Ge$_{2}$SiN$_{4}$ (R3m), neutral V$_{\mathrm{N}}$ defect (site 3 of 4), pure-element reservoirs, 28-atom supercell by r2SCAN+rVV10 -> ΔE$_{f}$ 4.4 eV
HfO$_{2}$ (hafnia) (Pca2$_{1}$), (100) facet, d$_{slab}$ = 5.2 Å by PBE (remark: doubtful: it includes the strain energy of another functional's geometry) -> γ$_{surf}$ 1.1 J m-2
Li$_{2}$CaSi (P4/mmm) by PBE (remark: doubtful) -> average DOS within approximately ±0.2 eV of the Fermi level 0.693 states/eV per atom
HfZrWMo3 (R3m), neutral Mo-on-Hf antisite, 24-atom cell, from the pure elements by optB88-vdW (remark: doubtful: it includes the strain energy of another functional's geometry) -> ΔE$_{f}$ 1.7 eV
(110) β′-CuZn surface, d$_{slab}$ = 6.2 Å by PBE -> work function φ 4.5 eV
FeO (P42/mmc), (101) surface, 4.8 Å film by revPBE (remark: not the ground state) -> average DOS within approximately ±0.2 eV of the Fermi level 0.544 states/eV per atom, near-E$_{F}$ spin polarization -79.53 %, largest local spin magnetic moment μ$_{spin}$ 3.070 μB
MoSi$_{2}$C$_{3}$ (P3m1), neutral V$_{\mathrm{Mo}}$ defect (site 1 of 2), pure-element reservoirs, 48-atom supercell by PBE -> ΔE$_{f}$ 3.4 eV
Bi2Sb2SeSTe4 (Cm, #8), two-dimensional (2D) nanosheet, thickness 1 layer by optB88-vdW -> calculated minimum vertical band gap 1.079 eV
FeRhGe (P$\bar{6}$2m) by PBEsol -> a-axis length 6.441 Å, lattice parameter c 3.460 Å, mass per unit volume 9.272 g/cm3, mean nearest-neighbour distance 2.463 Å, mean separation ⟨d⟩ between germanium and its 9 closest neighbors 2.524 Å
ZrNb$_{2}$CN$_{2}$ (C2/m) by r2SCAN -> calculated band gap E$_{g}$ 0.0 eV
LuAlGa2O6 (Cm) by MACE-MPA-0 (machine-learned potential) (remark: doubtful) -> ΔE$_{f}$ -2.7 eV/atom
Al$_{2}$TaNbO$_{8}$ (Cm), neutral V$_{\mathrm{Al}}$ defect (site 1 of 2), supercell size: 36 atoms by LDA -> total magnetization of the cell 3 μB, largest local spin magnetic moment μ$_{spin}$ 0.490 μB
(10$\bar{1}$0) ZrSiC$_{2}$ surface (P6$_{3}$mc), d$_{slab}$ = 11.7 Å by PBE (remark: doubtful: the cells may differ in a second way, such as a distortion that only some of them made, so their differences needn't come from the stated change) -> work function φ 4.1 eV
AuCu2Al (Pmmm) by PBEsol -> transverse acoustic velocity v$_{T}$ in polycrystalline form 1.924 km/s, Debye temperature Θ$_{D}$ from the average sound velocity 270.2 K
bcc Fe (Im-3m), (001) surface, 10.1 Å film by PBEsol -> net magnetic moment μ 2.5 μB per atom
(11$\bar{2}$0) Cd$_{2}$SeTe surface (P3m1), d$_{slab}$ = 6.7 Å by LDA (remark: doubtful: it includes the strain energy of another functional's geometry) -> γ$_{surf}$ 0.3 J m-2
Al (Fm-3m), (111) surface, 11.7 Å film by PBE -> γ$_{surf}$ 0.8 J m-2 [measured: Al (Fm-3m): mean surface energy 0.98 J/m² (solid-vapor surface)]
WMoO$_{6}$ (Pmn2$_{1}$), 2D sheet, 2L by PBE -> average electron effective mass 0.51 m_0
Ti$_{2}$NCl (P$\bar{6}$m2) by PET-OMAD-S (machine-learned potential) -> G$_{H}$ 108.8 GPa, Hill Young's modulus E$_{H}$ 259.7 GPa, elastic stiffness constant C$_{11}$ 285.2 GPa, elastic stiffness constant C$_{12}$ 59.93 GPa, elastic stiffness constant C$_{13}$ 82.80 GPa, elastic stiffness constant C$_{33}$ 250.7 GPa
(001) FeCo$_{2}$Se$_{4}$ surface (C2/m), d$_{slab}$ = 5.4 Å by PBE -> γ$_{surf}$ 0.6 J m-2
VF4, O substituting for F (1-fold site) in a sheet, 12.5% O by LDA -> calculated highest occupied to lowest unoccupied eigenvalue gap 0.142 eV
willemite-II Si3N4 (I-43d), neutral N vacancy, 28-atom cell by PBEsol -> calculated largest eigenvalue gap in the neighborhood of the Fermi level 1.899 eV, calculated highest occupied to lowest unoccupied eigenvalue gap 0.000 eV [measured: undoped Si3N4 (amorphous): band gap 4.8 eV (photoelectron spectroscopy)]
Cs2NaBiF6 (P4/mmm), neutral Bi interstitial, 30-atom cell by PBE+D4 (remark: doubtful: the moment doesn't fit the electron count, so bands are partly filled on this k-mesh) -> calculated largest eigenvalue gap in the neighborhood of the Fermi level 0.472 eV, calculated highest occupied to lowest unoccupied eigenvalue gap 0.000 eV
Al$_{5}$GaN$_{6}$ (P31m) by PBE+D3 -> calculated largest eigenvalue gap in the neighborhood of the Fermi level 3.771 eV, calculated highest occupied to lowest unoccupied eigenvalue gap 3.771 eV